When La on the Zr site neighboring Ti on the Hf site (LaZr–TiHf) in hafnium zirconate (No. 7) (polar orthorhombic phase, Hf and Zr in alternate (001) planes, charge 0, spin 1/2, about C1 symmetry, nucleus: O with 2 Zr at 2.04 to 2.17 Å and 1 Hf at 2.13 Å, 2.71 Å from the atom with the most spin) is calculated with PBEsol on HSE06 geometries (remark: a lower, rearranged state exists), the a_iso(¹⁷O) is -1.21 MHz, the anisotropic part b of the ¹⁷O hyperfine interaction (A∥ = a_iso + 2b) is -4.74 MHz, the ¹⁷O quadrupolar coupling constant C_Q is 1.17 MHz and the net unpaired spin inside the atomic Voronoi polyhedron is 0.029 electrons.
When Al on the Si site neighboring B on the Si site (AlSi–BSi) in zircon-type hafnium(IV) silicate (charge -1, spin 1/2, about Cs symmetry, nucleus: O with 1 B at 1.45 Å and 2 Hf at 2.13 to 2.25 Å, 2.5 Å from the atom with the most spin, mean of 2 alike) is calculated with DD-PBE0 on HSE06 geometries, the a_iso(¹⁷O) is -3.91 MHz, the anisotropic part b of the ¹⁷O hyperfine interaction (A∥ = a_iso + 2b) is -7.28 MHz, the ¹⁷O quadrupolar coupling constant C_Q is -4.12 MHz and the net unpaired spin inside the atomic Voronoi polyhedron is 0.040 electrons.
We ran r2SCAN on HSE06 geometries on Mg on Hf's site next to interstitial Cu in monoclinic HfO2 (P21/c) (charge 0, spin 1/2, about C1 symmetry, nucleus: O with 1 Cu at 1.95 Å and 3 Hf at 2.14 to 2.22 Å, 1.95 Å from the atom with the most spin) (remark: in a test radical the isotropic part was over 25% off the all-electron value) and found that its a_iso(¹⁷O) is -44.1 MHz and its anisotropic part b of the ¹⁷O hyperfine interaction (A∥ = a_iso + 2b) is -16.8 MHz.
We ran PBEsol on HSE06 geometries on Ir on the In site (IrIn) in bixbyite diindium trioxide (No. 206) (charge +1, spin 1/2, on the In site with 6 O at a mean 2.18 Å, about Ci symmetry, nucleus: O with 4 In at 2.11 to 2.24 Å, 4.07 Å from the atom with the most spin, mean of 2 alike) and found that its a_iso(¹⁷O) is -5.93 MHz, its anisotropic part b of the ¹⁷O hyperfine interaction (A∥ = a_iso + 2b) is -3.26 MHz, its ¹⁷O quadrupolar coupling constant C_Q is -1.78 MHz and its net unpaired spin inside the atomic Voronoi polyhedron is 0.020 electrons.